DFT results

Formula & Symmetry & System & Functional & Remark & Result \\
\hline
trigonal indium aluminum nitride In$_2$AlN$_3$ & P$\bar{3}$m1 & sheared by +4.5% between the [0001] and [11$\bar{2}$0] axes & PET-OMAD-S+D3(BJ) (machine-learned potential) & - & energy relative to the unstrained cell 8.358 meV/atom; shear stress 5.369 GPa \\
rhombohedral diyttrium carbide & R$\bar{3}$m & +1.5% equibiaxial strain in (0001) & r²SCAN & - & energy relative to the unstrained cell 6.182 meV/atom; mean in-plane stress, positive in tension 2.724 GPa \\
rhombohedral barium nitride hydride & R$\bar{3}$m & +1% equibiaxial strain in (0001) & GGA-PBE & - & energy relative to the unstrained cell 1.065 meV/atom; mean in-plane stress, positive in tension 0.803 GPa \\
GaBAs2 & P-4m2 & +2% biaxial strain in the (001) plane & GGA-PBE & - & energy relative to the unstrained cell 7.395 meV/atom; mean in-plane stress, positive in tension 3.134 GPa \\
cubic indium(III) phosphide & F$\bar{4}$3m & +0.75% equibiaxial strain in (001) & GFN1-xTB (tight binding) & - & energy relative to the unstrained cell 0.697 meV/atom; mean in-plane stress, positive in tension 0.571 GPa \\
cubic rubidium sulphide & - & uniaxial strain ε = +0.75% along [001] & r²SCAN & - & energy relative to the unstrained cell 0.146 meV/atom; uniaxial stress, positive in tension 0.180 GPa \\
greenockite (cadmium sulphide) & - & +1.5% equibiaxial strain in (0001) & Stillinger-Weber (force field) & - & energy relative to the unstrained cell 4.713 meV/atom; mean in-plane stress, positive in tension 1.984 GPa \\
cubic barium fluoride & - & uniaxial strain ε = +2.4% along [001] & GGA-PBEsol & - & energy relative to the unstrained cell 2.031 meV/atom; uniaxial stress, positive in tension 1.598 GPa \\
tetragonal magnesium zinc oxide MgZn$_2$O$_3$ & I$\bar{4}$m2 & +2% biaxial (100) strain at constant perpendicular cell length & GGA-PBEsol & - & energy relative to the unstrained cell 8.363 meV/atom; mean in-plane stress, positive in tension 5.718 GPa \\
tetragonal platinum monosulfide & - & uniaxially strained by +3% along [001], zero transverse strain & GFN1-xTB (tight binding) & doubtful: it relaxed to a cell whose proportions differ from the given one's by over 8% & energy relative to the unstrained cell 12.41 meV/atom; uniaxial stress, positive in tension 6.800 GPa \\
rock salt lead(II) selenide & - & -1.5% equibiaxial strain in (111) & GFN1-xTB (tight binding) & - & energy relative to the unstrained cell 3.084 meV/atom; mean in-plane stress, positive in tension -1.219 GPa \\
zinc blende aluminum arsenide & - & uniaxially strained by +4.5% along [001], zero transverse strain & GGA-PBEsol & - & energy relative to the unstrained cell 15.16 meV/atom; uniaxial stress, positive in tension 4.688 GPa \\
rhombohedral potassium yttrium sulfide KYS$_2$ & R$\bar{3}$m & +0.75% equibiaxial strain in (0001) & SevenNet-l3i5+D3(BJ) (machine-learned potential) & - & energy relative to the unstrained cell 0.809 meV/atom; mean in-plane stress, positive in tension 0.681 GPa \\
3R-cuprous aluminate & - & -0.5% equibiaxial strain in (0001) & GGA-PBEsol & - & energy relative to the unstrained cell 0.771 meV/atom \\
cubic strontium chloride & - & +1% equibiaxial strain in (001) & PET-OMat-S (machine-learned potential) & - & energy relative to the unstrained cell 1.339 meV/atom; mean in-plane stress, positive in tension 0.724 GPa \\
tetragonal B$_2$NAs & P$\bar{4}$m2 & +2% equibiaxial strain in (001) & r²SCAN & - & energy relative to the unstrained cell 10.06 meV/atom; mean in-plane stress, positive in tension 8.372 GPa \\
rhombohedral magnesium zinc oxide MgZnO$_2$ & R$\bar{3}$m & +1.5% equibiaxial strain in (0001) & rigid-ion Morse (force field) & - & energy relative to the unstrained cell 4.636 meV/atom; mean in-plane stress, positive in tension 5.199 GPa \\
tetragonal indium gallium nitride InGaN$_2$ & P$\bar{4}$m2 & -1% equibiaxial strain in (110) & GGA-PBE & - & energy relative to the unstrained cell 1.709 meV/atom; mean in-plane stress, positive in tension -1.882 GPa \\
AuCu3-type In$_3$Y & Pm$\bar{3}$m & +1.5% biaxial (001) strain at constant perpendicular cell length & PET-MAD-S 1.6 (machine-learned potential) & - & energy relative to the unstrained cell 4.004 meV/atom; mean in-plane stress, positive in tension 1.692 GPa \\
B32 lithium aluminide & - & uniaxial strain ε = -2% along [110] & PET-OMat-S (machine-learned potential) & - & energy relative to the unstrained cell 1.620 meV/atom; uniaxial stress, positive in tension -1.632 GPa \\
ScAlN2 & P3m1 & -4.5% biaxial strain in the (0001) plane & PET-OMat-S (machine-learned potential) & - & energy relative to the unstrained cell 41.53 meV/atom; mean in-plane stress, positive in tension -12.97 GPa \\
cubic carbon & Fd$\bar{3}$m & -2% equibiaxial strain in (001) & GGA-PBEsol & doubtful & energy relative to the unstrained cell 17.42 meV/atom \\
trigonal AlBPSb & P3m1 & uniaxial strain ε = +0.8% along [0001] & MACE-MPA-0 (machine-learned potential) & - & energy relative to the unstrained cell 0.591 meV/atom; uniaxial stress, positive in tension 1.185 GPa \\
cubic AuGa$_2$ intermetallic & Fm$\bar{3}$m & +3% biaxial (001) strain at constant perpendicular cell length & vdW-DF-C09 & doubtful & energy relative to the unstrained cell 16.71 meV/atom \\
ferroelectric sodium nitrite & - & +1% equibiaxial strain in (010) & r²SCAN & - & energy relative to the unstrained cell 0.145 meV/atom; mean in-plane stress, positive in tension 0.547 GPa \\
4H-elemental silver & - & -3% equibiaxial strain in (0001) & r²SCAN & doubtful & energy relative to the unstrained cell 20.90 meV/atom \\
cubic gold & Fm$\bar{3}$m & +1% equibiaxial strain in (001) & EAM (force field) & - & energy relative to the unstrained cell 0.643 meV/atom; mean in-plane stress, positive in tension 0.582 GPa \\
face-centered cubic platinum & - & uniaxial strain ε = +1.5% along [110] & GFN1-xTB (tight binding) & - & energy relative to the unstrained cell -1.892 meV/atom; uniaxial stress, positive in tension -0.923 GPa \\
β-strontium cyanamide & - & -0.8% equibiaxial strain in (0001) & PET-OMAD-S (machine-learned potential) & - & energy relative to the unstrained cell 0.593 meV/atom; mean in-plane stress, positive in tension -0.720 GPa \\
hexagonal indium(III) nitride & - & -1.2% equibiaxial strain in (0001) & TPSS & - & energy relative to the unstrained cell 3.818 meV/atom; mean in-plane stress, positive in tension -2.869 GPa \\
Mg2SiO4 & Fd-3m & +2.4% uniaxial strain along [001], other dimensions held & GGA-PBEsol & - & energy relative to the unstrained cell 4.862 meV/atom; uniaxial stress, positive in tension 7.142 GPa \\
Ti$_2$CGe MAX phase & P6$_3$/mmc & uniaxial strain ε = +1.5% along [0001] & MACE-MPA-0 (machine-learned potential) & - & energy relative to the unstrained cell 1.614 meV/atom; uniaxial stress, positive in tension 2.711 GPa \\